Computed values

Within r²SCAN on HSE06 geometries, the zirconium–vacancy complex (Zr_La–Vac_O) in hexagonal La₂O₃ (charge -2, spin 3/2, on the O site with 4 La at a mean 2.39 Å, about C3v symmetry, nucleus: La with 6 O at 2.39 to 2.99 Å, with the most spin, mean of 3 alike) (remark: hardly checked against measurements for such a metal; the orbital term is left out, and may be large; the isotropic part lacks core polarization) is found to have an isotropic HFCC for lanthanum-139 of 82.3 MHz and an anisotropic HF constant b of ¹³⁹La (defined by A∥ = a + 2b) of 5.90 MHz.
a free-standing (101) film of 6 cation layers cut from tetragonal (P42/nmc) ZrO2 (indexed on a 3.6 × 3.6 × 5.2 Å cell, with 2 H2O taken up on each face, doped with 2 N for O and 1 O vacancy per 45 Å² cell, dopants in the second cation layer) was studied in PBEsol on r²SCAN+rVV10 geometries (remark: the same calculation in r2SCAN+rVV10 missed its lab check; includes a lasting rearrangement of the host), where its segregation energy E_seg relative to the slab center (negative = favorable) equals -0.430 eV per N.
Within r²SCAN+rVV10, a single Mo adatom at a close-packed step of Pd(100) (remark: the adatom is metastable, as it's lower once it enters or rearranges the surface; the slab's magnetism may be an artefact) is found to have an adatom energy at the step bottom relative to the terrace of -0.514 eV.
The carbon–vacancy complex (Cᵢ–Vac_Al) in trigonal Al₃Cu₂ (P-3m1, #164) (V_Al on the 1a site) was studied in r²SCAN (remark: only metastable, as the same atoms are lower as a pair), where its relaxation volume V_rel calculated with a supercell of 180 lattice sites equals 7.4 Å3, its separation between the defect atom and its nearest Al neighbour equals 1.89 Å, its d(C–vac) equals 2.35 Å and its Bader charge of the C defect atom equals -2.43 e.